Computed values

| Compound | Space group | System | Method | Remark | Result |
|---|---|---|---|---|---|
| CaAuAs | I4_1md | - | GGA-PBEsol | - | average volume per atom 22.5 Å³/atom |
| CdGaAsSe | R3m | - | GGA-PBEsol | - | lowest ω_opt(Γ) (< 0 if imaginary) 43.13 cm-1 |
| Cd3S2Se | P6_3mc | - | HSE | - | calculated Eg 1.78 eV |
| Na2Bi2O2SSe | Cmm2 | P4mm ordering | GGA-PBEsol | doubtful: it relaxed to a cell whose proportions differ from the given one's by over 8% | calculated Eg 0.90 eV |
| YScZnIn | P4/nmm | - | r2SCAN+SOC | - | density of states N(E) averaged over approximately EF ± 0.4 eV 0.607 states/eV per atom |
| ψ-Au3In2 | - | - | TM | - | density of states N(E) averaged over approximately EF ± 0.2 eV 0.274 states/eV per atom |
| Y3Sc3Ga2N8 | R3m | - | GGA-PBEsol | without LO-TO splitting | ω_max(Γ) 618 cm-1 |
| CoRh6Ag | P4/mmm | - | HSE | not the ground state | net spin moment 0.00 μ_B/atom |
| SnPtS4 | P3m1 | -3% biaxial strain in (0001), no Poisson relaxation | r2SCAN+rVV10 | - | me* 0.52 m₀ |
| SnGeSc4Se8 | R3m | - | DFT-LDA | doubtful: it includes the strain energy of another functional's geometry | enthalpy of formation -1.26 eV per atom |
| C18H16N2O4 | P-1 | - | rVV10 | doubtful | harmonic average of the effective mass of holes over crystal directions 4.456 m₀ |
| MoCd6 | Fm-3m | - | DFT-LDA | - | average volume per atom 20.0 Å³/atom |